MS0 run on pyrite-type PdN2 (Pa-3), Al substituting for Pd, 1 in 16 (remark: doubtful: it includes the strain energy of another functional's geometry) finished: substitution energy E_sub = -2.7 eV
DFT-PBEsol run on (100) ScGaAl surface (No. 62), 9.9 Å film finished: E_vac − EF = 2.8 eV
WC run on ScCuSnS3 (No. 11), zinc-on-copper substitution, 1 in 6 (remark: doubtful: it includes the strain energy of another functional's geometry) finished: substitution energy E_sub = 0.4 eV
DFT-r2SCAN run on TiV8Mo3 (No. 156), tantalum-on-molybdenum substitution (next to 3 Mo, 1 Ti and 12 V), 1 in 9 finished: substitution energy E_sub = -0.5 eV
DD-PBE0 run on AgH3NBr (P21/m), Hg substituting for Ag, 1 in 8 (remark: doubtful) finished: calculated maximum gap around the Fermi energy = 1.886 eV
DFT-HSE06 run on (010) Y2Cu2O5 surface (No. 12), 5.8 Å film (remark: doubtful: this k-mesh is coarse for a metal) finished: electron affinity (EA) = 4.0 eV
DFT-r2SCAN run on CoPt3Ni2Si6 (No. 99), lithium-on-nickel substitution (site 1 of 2), 1 in 8 finished: N(E) within ~0.4 eV of EF = 0.271 states/eV per atom
DFT-r2SCAN run on B5N3As2 (No. 8) finished: calculated maximum gap around the Fermi energy = 0.234 eV, calculated ε(lowest unoccupied) − ε(highest occupied) = 0.234 eV
PBEsol+DMFT run on TiHfCN (No. 99), zirconium-on-titanium substitution (next to 5 C and 1 N), 1 in 12 finished: largest lasting magnetic moment of any d shell in the paramagnetic regime = 0.140 μ_B, largest instantaneous d-shell moment m_inst = 1.496 μ_B
DFT (LDA) run on (110) RuIr2Co surface (No. 123), 7.5 Å film (remark: doubtful) finished: magnetic moment per atom = 0.3 μB/atom
r2SCAN+D4 run on CsAuCdSe2 (No. 12), neutral selenium monovacancy, 30-atom cell finished: calculated maximum gap around the Fermi energy = 2.297 eV, calculated ε(lowest unoccupied) − ε(highest occupied) = 2.297 eV
DFT-PBEsol run on La4Ce2CoSn2 (No. 38) finished: average distance from Ce to its 2 nearest neighbors = 3.245 Å
DFT-r2SCAN run on Tl2CrFeF6 (No. 139), zinc-on-thallium substitution, 1 in 6 finished: substitution energy E_sub = 2.0 eV
r2SCAN+rVV10 run on Mg4IrZn (No. 87), gold-on-iridium substitution, 1 in 10 (remark: doubtful) finished: substitution energy E_sub = 0.0 eV
PBEsol+DMFT run on TiW2Mn, film, in (110) orientation,, about 9 Å thick finished: largest lasting magnetic moment of any d shell in the paramagnetic regime = 1.720 μ_B, largest instantaneous d-shell moment m_inst = 2.632 μ_B, mass enhancement factor = 1.758
HSE12 run on ScIn2Hf4N7 (No. 12) finished: N(E) within ~0.4 eV of EF = 0.115 states/eV per atom
HISS run on (101) Co5InAl4 surface (No. 123), 11.1 Å film (remark: doubtful: it includes the strain energy of another functional's geometry) finished: surface energy per unit area = 0.4 J/m²
DFT-PBEsol run on wolframite-type NiMoO4, zirconium-on-nickel substitution, 1 in 4 (remark: not the ground state) finished: substitution energy E_sub = -6.5 eV
DFT-r2SCAN run on LiTi3O6 (No. 146), neutral lithium monovacancy, 40-atom cell, from the pure elements finished: formation energy E_f = 2.2 eV
PET-OMat-S (machine-learned potential) run on SrPd4In6 (No. 121), zinc-on-palladium substitution, 1 in 12 finished: substitution energy E_sub = 1.1 eV
DFT-r2SCAN run on Au4Ag5In (C2/m) finished: unit-cell parameter a = 14.91 Å, unit-cell parameter b = 4.173 Å, unit-cell parameter c = 5.844 Å, mass per unit volume = 13.48 g/cm³, mean NN distance = 2.885 Å, lattice parameter β (conventional cell) = 102.4 deg
DFT-HSE06 run on (010) PtSn4-type IrSn4 surface, 5.7 Å film (remark: doubtful: it includes the strain energy of another functional's geometry) finished: surface energy per unit area = 0.6 J/m²
M11 run on MgPb2S2Se (I4/mmm) finished: calculated maximum gap around the Fermi energy = 5.897 eV, calculated ε(lowest unoccupied) − ε(highest occupied) = 5.897 eV
DFT-HSE06 run on BaH4O2I2 (No. 15), sulfur-on-iodine substitution, 1 in 8 (remark: doubtful: the result may have an error that comes from the set-up or the analysis) finished: largest single-site spin moment (m_max) = 0.568 μ_B
vdW-DF-C09 run on Ga4NP3 (No. 160), selenium-on-phosphorus substitution (site 2 of 3), 1 in 12 (remark: doubtful: it includes the strain energy of another functional's geometry) finished: substitution energy E_sub = -0.2 eV
BEEF-vdW run on Sc4PdNi2Zn (R-3m), Ti substituting for Sc (next to 4 Ni, 1 Pd and 3 Zn), 1 in 16 finished: N(E) within ~0.4 eV of EF = 0.806 states/eV per atom
DFT-r2SCAN run on Ba3Ga2Al3 (No. 194), indium-on-gallium substitution, 1 in 8 finished: unit-cell parameter a = 5.966 Å, unit-cell parameter c = 14.82 Å, mean dopant–neighbour distance over the 3 closest atoms = 2.855 Å, relative change in mean atomic volume = 1.256 %
DFT-r2SCAN run on TiZrO (P3m1) finished: bulk modulus = 179 GPa
DFT-PBEsol run on (010) Sc2TiRu3Si3 surface (No. 38), 5.8 Å film finished: surface energy per unit area = 2.4 J/m²
DFT-PBEsol run on MoPtNi4 (No. 216), copper-on-nickel substitution, 1 in 16 finished: N(E) within ~0.4 eV of EF = 1.002 states/eV per atom
DFT-HSE06 run on Nb2WSi3Ge3 (No. 5) finished: N(E) within ~0.4 eV of EF = 0.230 states/eV per atom, Voigt–Reuss–Hill shear modulus = 148.9 GPa, Hill Young's modulus EH = 354.5 GPa, maximum phonon frequency at Γ (simulation cell) = 381.4 cm⁻¹, mixing enthalpy with respect to C222 Nb2WSi6 and C222 Nb2WGe6 = 24.74 meV per atom, ν (Hill average) = 0.190
MS-PBEl run on Ba3As (No. 166) finished: N(E) within ~0.2 eV of EF = 1.005 states/eV per atom, mean Fermi velocity ⟨vF⟩ = 2.129 10⁵ m/s